{"formula": "Co3 Cu1 Ge4", "sg": "R3", "case": "(01-12)-oriented surface", "xc": "PET-MAD, on structures that it relaxed and DFT didn't", "remark": "on the second side of (01−12), next to Co and Ge", "dissociative adsorption energy of H₂ with fragments on neighboring sites, relaxed and evaluated with a machine-learned potential [eV]": 0.06}